Calculated properties

compound & system & functional & binding energy of the Mo 3d5/2 photoemission line (zero at the Fermi level, calibrated using one measured line) [eV] & EB(Mo 3d5/2) − EB(substrate Mo 3d5/2) [eV] \\
\hline
Mo(110), with half a layer of O in threefold hollows (2×1) & surface Mo atom (bonded to 2 O and 10 Mo, and to O of the adsorbate; 1.1 Å below the adsorbate-free surface's top heavy atom) beside intact adsorbed iPrOH, coverage 0.89 per nm² & PBEsol ΔSCF on r2SCAN+rVV10 geometries & 228.32 & 0.43 \\